Compound; Case; Theory; Remark; Phonon frequency (below which 50% of the heat is carried) [THz]; Phonon mean free path (below which 50% of the heat is carried) [nm]
cubic indium oxide; Si atom occupying an O lattice site (SiO), q = +4, Si relaxed off-site to a vacancy–interstitial-like geometry, no electron–phonon scattering, defect density 1e20 cm⁻³, T = 300 K, relaxation time approximation; r2SCAN + T-matrix and Boltzmann transport; "this method missed its lab check on dopants that give free carriers; the defect's scattering is probably a little low"; 1.2; 93